Simulation summary

crystal	space group	case	functional	result
NbAl	I41/amd	-	GGA-PBEsol	resistivity times mean free path, ρλ (in the basal plane) 18.42 10⁻¹⁶ Ω m²; resistivity times mean free path, ρλ (along c) 8.510 10⁻¹⁶ Ω m²
ZrAlC2	R-3m, no. 166	using the HfZrC2 cell parameters	r²SCAN	resistivity times mean free path, ρλ (in the basal plane) 8.386 10⁻¹⁶ Ω m²; resistivity times mean free path, ρλ (along c) 11.42 10⁻¹⁶ Ω m²
MoTaNb	I4mm, no. 107	-	GGA-PBEsol	resistivity times mean free path, ρλ (in the basal plane) 5.626 10⁻¹⁶ Ω m²; resistivity times mean free path, ρλ (along c) 9.151 10⁻¹⁶ Ω m²
TiAgGa2	P3m1	on the lattice of TiAgAl2	r²SCAN	resistivity times mean free path, ρλ (in the basal plane) 9.879 10⁻¹⁶ Ω m²; resistivity times mean free path, ρλ (along c) 18.14 10⁻¹⁶ Ω m²
SnCuPdSb	P3m1, no. 156	-	r²SCAN	resistivity times mean free path, ρλ (in the basal plane) 9.643 10⁻¹⁶ Ω m²; resistivity times mean free path, ρλ (along c) 13.28 10⁻¹⁶ Ω m²
HfWC2	P-6m2, no. 187	-	GGA-PBEsol	resistivity times mean free path, ρλ (in the basal plane) 14.56 10⁻¹⁶ Ω m²; resistivity times mean free path, ρλ (along c) 7.234 10⁻¹⁶ Ω m²
AlB2-type yttrium diboride	-	-	GGA-PBEsol	resistivity times mean free path, ρλ (in the basal plane) 10.13 10⁻¹⁶ Ω m²; resistivity times mean free path, ρλ (along c) 14.10 10⁻¹⁶ Ω m²
rock-salt hafnium mononitride	-	ε_[001] = +1%, uniaxial	r²SCAN	resistivity times mean free path, ρλ (in the basal plane) 6.505 10⁻¹⁶ Ω m²; resistivity times mean free path, ρλ (along c) 6.764 10⁻¹⁶ Ω m²; energy relative to the unstrained cell 1.920 meV/atom; uniaxial stress, positive in tension 5.321 GPa
zirconium(II) fluoride	I4/mmm, no. 139	-	GGA-PBEsol	resistivity times mean free path, ρλ (in the basal plane) 25.22 10⁻¹⁶ Ω m²; resistivity times mean free path, ρλ (along c) 6.249 10⁻¹⁶ Ω m²
AgAl	P3m1, no. 156	-	GGA-PBEsol	resistivity times mean free path, ρλ (in the basal plane) 10.80 10⁻¹⁶ Ω m²; resistivity times mean free path, ρλ (along c) 12.71 10⁻¹⁶ Ω m²
IrMo	P-3m1, no. 164	-	r²SCAN	resistivity times mean free path, ρλ (in the basal plane) 5.985 10⁻¹⁶ Ω m²; resistivity times mean free path, ρλ (along c) 11.39 10⁻¹⁶ Ω m²
gamma-TiAl	P4/mmm	-	GGA-PBEsol	resistivity times mean free path, ρλ (in the basal plane) 8.043 10⁻¹⁶ Ω m²; resistivity times mean free path, ρλ (along c) 10.13 10⁻¹⁶ Ω m²